## a single Fe adatom on bare NiAl(110)
rev-vdW-DF2 results
remark: the same calculation in r2SCAN+rVV10 missed its lab check on barriers
hopping diffusion barrier E_hop along the lowest-barrier direction: 0.479 eV
adatom migration barrier for hopping in the second most favourable direction: 0.495 eV

## single niobium adatom on a bare GaN(10-10) surface
DFT-PBEsol results
remark: the same calculation in r2SCAN+rVV10 missed its lab check on barriers; the adatom is metastable, as it's lower once it enters or rearranges the surface; assumes that the spin changes freely along the path
hopping diffusion barrier E_hop along the lowest-barrier direction: 1.603 eV
adatom migration barrier for hopping in the second most favourable direction: 3.907 eV